[r2SCAN] TaSbO5 (P2_1/c, no. 14), (100) surface: surface energy per unit area = 1.01 J m⁻²
[r2SCAN+rVV10] BaSrPdTiO6 (F-43m, no. 216), (211) surface (remark: may be polar): surface energy per unit area = 1.61 J m⁻²
[HSE06+D3] TaB17N18 (Cm, no. 8): theoretical band gap Eg = 1.32 eV
[r2SCAN] Zr24IrO47 (P1): theoretical density = 6.04 g/cc, E_compound − E_competing phases = 72 meV atom⁻¹, energy of cohesion = 7.46 eV/atom